r2SCAN predicts that the (01-12) rhombohedral potassium thorium phosphate surface [R-3c] (remark: may be polar) has a specific surface energy of 0.90 J/m2.
r2SCAN predicts that the (010) surface of Pt2CuB [Immm] has a work function Φ of 5.67 eV.
HSE06 gives Zn2OSe [I-42d] an E_f of -1.10 eV/atom.
DD-r²SCANH gives orthorhombic AlLi3P2 [Cmce] a theoretical electronic band gap of 2.61 eV. Measurements on it find a band gap of 2.75 eV (orthorhombic, approximate value).
HSE06 predicts that tetragonal NpPaLu2O8 [I-4m2] (remark: the magnetic order is undecided) has a site magnetic moment (max.) of 1.87 μ_B, a magnetization of 0.16 T and an energy by which FM order is favored over the best competing order of 0.0 meV per magnetic atom.
optB86b-vdW predicts that 2H-gallium(II) sulfide has a magnetic moment per atom of 0.00 μB per atom.
PBEsol predicts that Rh4Hg2Zn3H [I4/mmm] has an average volume per atom of 13.7 Å^3/atom.
r2SCAN gives tetragonal Ti2BaRb2O6 [I4/mmm] an average volume per atom of 16.0 Å^3/atom.